compound & symmetry & system & functional & result \\
\hline
orthorhombic Ge$_{5}$Si$_{9}$ & Imm2 & +2.25% shear strain between [100] and [001] & DFT (PBEsol) & total energy per atom referenced to zero strain 2.302 meV atom⁻¹; shearing stress 1.566 GPa \\
monoclinic AgLaSTe & P2$_{1}$/c & +1.6% biaxial strain in the (010) plane & DFT (PBE) & unit-cell edge length a 6.823 Å; lattice parameter b 7.774 Å; c-axis lattice parameter 7.916 Å; ρ 6.455 g/cm3; average nearest-neighbor distance ⟨d$_{NN}$⟩ 2.707 Å; minimum first-shell coordination distance d$_{min}$ of La 2.964 Å \\
trigonal ZrW$_{2}$S$_{6}$ & P3m1 & -0.5% biaxial strain in the (0001) plane & GFN1-xTB (tight binding) & volume per atom 18.1 Å³/atom \\
WSSe & - & 2D slab & DFT (PBE) & electron affinity 3.62 eV \\